Calculations on the (001) surface of HfRhAs [Pnma] (11.3 Å film) with HSE12s yield a work function of 3.96 eV.